Simulation summary

Task: estimate the vdW-DF2 result for Mo$_3$VS$_8$ (space group No. 187) ((0001)-plane biaxial strain: -0.75%).
Answer: electronic DOS in a window of about ±0.4 eV centered on the Fermi energy 0.136 states/eV per atom, spin polarization near E$_F$ -37.42 %, largest single-site spin moment (m$_{max}$) 1.056 Bohr magnetons, ΔE vs. the undeformed cell 1.520 meV per atom and mean in-plane stress (negative in compression) -1.642 GPa